Computed values

compound & space group & case & functional & remark & energy of formation [eV per atom] & experimental value \\
\hline
orthorhombic SrHfO$_3$ & Cmcm, #63 & - & MACE-MPA-0 (machine-learned potential) & - & -3.44 & SrHfO3 (monoclinic): formation enthalpy = -1783.6 kJ/mol (298 K) \\
trigonal Pb$_5$SnSe$_6$ & P-3m1, #164 & - & GGA-PBEsol & - & -0.52 & - \\
RbVN2 & Fd-3m & - & rev-vdW-DF2 & - & -0.88 & - \\
tetragonal Ni$_2$AuIn & P4/mmm, #123 & - & r²SCAN & - & -0.11 & - \\
Sc3In2GaN6 & P3m1 & - & rev-vdW-DF2 & doubtful: it includes the strain energy of another functional's geometry & -0.97 & - \\
rhombohedral InSbO$_2$ & R-3m, #166 & - & RPA@r²SCAN & - & -1.34 & - \\
InSSb$_{3}$Se$_{4}$Te & Cm, no. 8 & - & r²SCAN+D3(BJ)-ATM & - & -0.36 & - \\
rhombohedral Cs$_4$ZnP$_2$ & R-3m, #166 & - & r²SCAN & - & -0.52 & - \\
K3Nb2BiO9 & P-3m1 & - & optB88-vdW & - & -2.42 & - \\
tetragonal CaZn$_3$Al$_4$ & P4/mmm, #123 & - & r²SCAN+SOC & - & -0.20 & - \\
cubic Ta$_2$NbPt & Fm-3m, #225 & - & SevenNet-0 (machine-learned potential) & - & -0.30 & - \\
trigonal CsLuSe$_2$ & P-3m1, #164 & - & r²SCAN & - & -1.92 & - \\
spinel MgSc$_2$Se$_4$ & Fd-3m, #227 & - & HSE06 & - & -1.82 & - \\
trigonal K$_3$Ta$_2$BiO$_9$ & P-3m1, #164 & - & HSE06 & - & -2.17 & - \\
tetragonal SrAg$_2$GeP & I4mm, #107 & - & HSE06 & doubtful: it includes the strain energy of another functional's geometry & -0.44 & - \\
LaVO4 & I41/a & started as C2/c & r²SCAN & - & -3.32 & - \\
tetragonal ZrAg$_5$Ga & P4/mmm, #123 & - & optB88-vdW & - & 0.12 & - \\
rhombohedral Zn$_2$TiSnO$_6$ & R3, #146 & - & RPA@r²SCAN & - & -2.19 & - \\
tetragonal SrTiPt$_2$Ga & I-4m2, #119 & - & rVV10 & doubtful: it includes the strain energy of another functional's geometry & -0.79 & - \\
rhombohedral ordered ZnS$_{0.25}$Se$_{0.25}$Te$_{0.5}$ & R3m, rhombohedral & - & AM05 & doubtful: it includes the strain energy of another functional's geometry & -0.51 & - \\
rhombohedral Sn$_3$GeSi$_6$ & R3m, #160 & - & GGA-PBEsol & - & 0.14 & - \\
Ba2NiAuAs2 & P-6m2 & - & HSE06 & doubtful: it includes the strain energy of another functional's geometry & -0.89 & - \\
tetragonal ScRh$_2$PtB & P4/mmm, #123 & - & PET-OMat-S (machine-learned potential) & - & -0.79 & - \\
hexagonal AlCo$_6$P$_4$ & P-6m2, #187 & - & GGA-PBEsol & - & -0.67 & - \\
α-Mg$_2$C$_3$ & - & - & vdW-DF-cx & doubtful: it includes the strain energy of another functional's geometry & 0.25 & formation enthalpy = 79.5 kJ/mol (298 K) \\
tetragonal NaInSe$_2$ & I-42d, #122 & - & GGA-PBEsol & - & -0.77 & - \\
trigonal HfNbN$_2$ & P-3m1, #164 & superlattice with a 2 + 2 repeat & GGA-PBEsol & - & -1.56 & - \\
rhombohedral Ga$_4$Al$_3$As$_7$ & R3m, #160 & - & rSCAN & doubtful: it includes the strain energy of another functional's geometry & -0.54 & - \\
monoclinic Sr$_4$Y$_3$Sc$_5$O$_{16}$ & Pm, #6 & - & r²SCAN+D3(BJ)-ATM & doubtful: it includes the strain energy of another functional's geometry & -3.68 & - \\
tetragonal Sc$_2$Sb & P4/nmm, #129 & - & r²SCAN & - & -0.91 & - \\
monoclinic SrSnO$_3$ & C2/m, #12 & - & HSE06 & - & -2.17 & - \\
cubic LiTiPdGa & F-43m, #216 & - & AM05 & - & -0.58 & - \\